DFT results

- α-PbO2-type TiO2 with 1 Si for Ti in 8 formula units, stress-free: r2SCAN+rVV10 (remark: this method missed its lab check; these methods wrongly put other TiO2 phases below rutile; the α-PbO2-type cell's phonons weren't tested) energy relative to the rutile phase -27.9 meV per formula unit
- anatase TiO2 with 4 F for O and 1 Ti vacancy in 8 formula units, lowest arrangement found, stress-free: r2SCAN+rVV10 (remark: this method missed its lab check; these methods wrongly put other TiO2 phases below rutile) energy relative to the rutile phase 45.9 meV per formula unit
- Be-doped, O-deficient anatase TiO2 (1 Be_Ti + 1 V_O in 12 f.u.), lowest in energy of the arrangements tried, cell shape and volume relaxed: r2SCAN+rVV10 (remark: this method missed its lab check; these methods wrongly put other TiO2 phases below rutile) energy relative to the rutile phase -10.3 meV per formula unit
- brookite TiO2 with 2 Sr for Ti and 2 O vacancies in 8 formula units, lowest in energy of the arrangements tried, cell shape and volume relaxed: DFT (LDA) (remark: the same calculation in r2SCAN+rVV10 missed its lab check; the rutile cell is probably only metastable; the rutile cell is partly reconstructed; functionals give different forms of the rutile cell; the brookite cell is probably only metastable; the brookite cell is partly reconstructed; these methods wrongly put other TiO2 phases below rutile; the brookite cell's phonons weren't tested) energy relative to the rutile phase -104.6 meV per formula unit
- α-PbO2-type TiO2 with 1 Sc for Ti and 1 V for Ti in 8 formula units, lowest arrangement found, stress-free: r2SCAN+rVV10 (remark: this method missed its lab check; these methods wrongly put other TiO2 phases below rutile; the α-PbO2-type cell's phonons weren't tested) energy relative to the rutile phase -40.5 meV per formula unit
- anatase TiO2 with 1 Be for Ti and 2 interstitial H in 16 formula units, lowest arrangement found, stress-free: r2SCAN+rVV10 (remark: this method missed its lab check; the rutile cell is partly reconstructed; the rutile cell can't hold a distortion that may lower it; these methods wrongly put other TiO2 phases below rutile) energy relative to the rutile phase 28.5 meV per formula unit
- 8-formula-unit cell of α-PbO2-phase TiO2 containing 1 Ga and 1 V in place of Ti atoms, lowest in energy of the arrangements tried, cell shape and volume relaxed: r2SCAN+rVV10 (remark: this method missed its lab check; these methods wrongly put other TiO2 phases below rutile; the α-PbO2-type cell's phonons weren't tested) energy relative to the rutile phase -35.8 meV per formula unit
- Zr-doped brookite TiO2 (2 Zr on Ti sites per 8 f.u.), single quasirandom configuration, fully relaxed at zero pressure: DFT-PBEsol (remark: the same calculation in r2SCAN+rVV10 missed its lab check; these methods wrongly put other TiO2 phases below rutile; the brookite cell's phonons weren't tested) energy relative to the rutile phase -52.0 meV per formula unit
- TiO2:Sc,Ta (α-PbO2 type, 2 Sc_Ti + 2 Ta_Ti per 8 f.u.), lowest in energy of the arrangements tried, cell shape and volume relaxed: DFT (LDA) (remark: the same calculation in r2SCAN+rVV10 missed its lab check; these methods wrongly put other TiO2 phases below rutile; the α-PbO2-type cell's phonons weren't tested) energy relative to the rutile phase -69.3 meV per formula unit
- anatase TiO2 with 2 Y for Ti and 2 interstitial H in 8 formula units, lowest arrangement found, stress-free: DFT (LDA) (remark: the same calculation in r2SCAN+rVV10 missed its lab check; the anatase cell is partly reconstructed; these methods wrongly put other TiO2 phases below rutile) energy relative to the rutile phase -90.6 meV per formula unit
- anatase TiO2 with 1 Al for Ti and 1 P for Ti in 16 formula units, lowest arrangement found, stress-free: DFT (LDA) (remark: the same calculation in r2SCAN+rVV10 missed its lab check; the rutile cell can't hold a distortion that may lower it; these methods wrongly put other TiO2 phases below rutile) energy relative to the rutile phase -21.0 meV per formula unit
- α-PbO2-type (TiO2)_8 cell with 3 Ti → Ce, single quasirandom configuration, fully relaxed at zero pressure: r2SCAN+rVV10 (remark: this method missed its lab check; the α-PbO2-type cell is partly reconstructed; these methods wrongly put other TiO2 phases below rutile; the α-PbO2-type cell's phonons weren't tested) energy relative to the rutile phase -77.8 meV per formula unit
- TiO2:Sc,Sb (α-PbO2 type, 4 Sc_Ti + 4 Sb_Ti per 8 f.u.), lowest in energy of the arrangements tried, cell shape and volume relaxed: HSE06 on r2SCAN+rVV10 geometries (remark: the same calculation in r2SCAN+rVV10 missed its lab check; these methods wrongly put other TiO2 phases below rutile; the α-PbO2-type cell's phonons weren't tested) energy relative to the rutile phase -7.8 meV per formula unit
- 8-formula-unit anatase TiO2 supercell with 1 Zr substituted for Ti, at equilibrium lattice parameters: DFT (LDA) (remark: the same calculation in r2SCAN+rVV10 missed its lab check; these methods wrongly put other TiO2 phases below rutile) energy relative to the rutile phase -39.4 meV per formula unit
- TiO2:Zn,Ta (α-PbO2 type, 1 Zn_Ti + 2 Ta_Ti per 8 f.u.), lowest in energy of the arrangements tried, cell shape and volume relaxed: DFT-PBEsol (remark: the same calculation in r2SCAN+rVV10 missed its lab check; these methods wrongly put other TiO2 phases below rutile; the α-PbO2-type cell's phonons weren't tested) energy relative to the rutile phase -23.4 meV per formula unit
- bismuth-doped TiO2 anatase with interstitial hydrogen (1 Bi in place of Ti and 1 H_int in 8 formula units), lowest in energy of the arrangements tried, cell shape and volume relaxed: r2SCAN+rVV10 (remark: this method missed its lab check; these methods wrongly put other TiO2 phases below rutile) energy relative to the rutile phase -6.1 meV per formula unit
- TiO2:Ca,Ta (α-PbO2 type, 1 Ca_Ti + 2 Ta_Ti per 8 f.u.), lowest in energy of the arrangements tried, cell shape and volume relaxed: HSE06 on r2SCAN+rVV10 geometries (remark: the same calculation in r2SCAN+rVV10 missed its lab check; functionals give different forms of the α-PbO2-type cell; these methods wrongly put other TiO2 phases below rutile; the α-PbO2-type cell's phonons weren't tested) energy relative to the rutile phase -30.8 meV per formula unit
- 16-formula-unit brookite TiO2 cell containing 2 Ga in place of Ti and 1 vacant O site, lowest in energy of the arrangements tried, cell shape and volume relaxed: DFT (LDA) (remark: the same calculation in r2SCAN+rVV10 missed its lab check; these methods wrongly put other TiO2 phases below rutile; the brookite cell's phonons weren't tested) energy relative to the rutile phase -19.8 meV per formula unit
- anatase-type TiO2 doped with 2 Ti-site In and 2 O-site F per 8 formula units, lowest in energy of the arrangements tried, cell shape and volume relaxed: r2SCAN+rVV10 (remark: this method missed its lab check; these methods wrongly put other TiO2 phases below rutile) energy relative to the rutile phase 64.7 meV per formula unit
- scandium- and fluorine-doped TiO2 of the α-PbO2 type (1 Sc in place of titanium and 1 F in place of oxygen in 8 formula units), lowest in energy of the arrangements tried, cell shape and volume relaxed: DFT (LDA) (remark: the same calculation in r2SCAN+rVV10 missed its lab check; these methods wrongly put other TiO2 phases below rutile; the α-PbO2-type cell's phonons weren't tested) energy relative to the rutile phase -19.4 meV per formula unit
- anatase TiO2 with 1 Be for Ti and 2 Sb for Ti in 8 formula units, lowest arrangement found, stress-free: DFT-PBEsol (remark: the same calculation in r2SCAN+rVV10 missed its lab check; the rutile cell is partly reconstructed; these methods wrongly put other TiO2 phases below rutile) energy relative to the rutile phase 73.5 meV per formula unit
- brookite TiO2 with 4 Al for Ti and 2 O vacancies in 8 formula units, lowest arrangement found, stress-free: DFT-PBEsol (remark: the same calculation in r2SCAN+rVV10 missed its lab check; the rutile cell is probably only metastable; the brookite cell is partly reconstructed; these methods wrongly put other TiO2 phases below rutile; the brookite cell's phonons weren't tested) energy relative to the rutile phase -181.5 meV per formula unit
- anatase TiO2 with 1 B for Ti and 1 Ta for Ti in 8 formula units, lowest arrangement found, stress-free: DFT (LDA) (remark: the same calculation in r2SCAN+rVV10 missed its lab check; these methods wrongly put other TiO2 phases below rutile) energy relative to the rutile phase 14.7 meV per formula unit
- anatase cell of 8 TiO2 units with 1 La and 1 P occupying Ti positions, lowest in energy of the arrangements tried, cell shape and volume relaxed: DFT-PBEsol (remark: the same calculation in r2SCAN+rVV10 missed its lab check; the rutile cell is partly reconstructed; the anatase cell is probably only metastable; the anatase cell is partly reconstructed; these methods wrongly put other TiO2 phases below rutile) energy relative to the rutile phase -48.1 meV per formula unit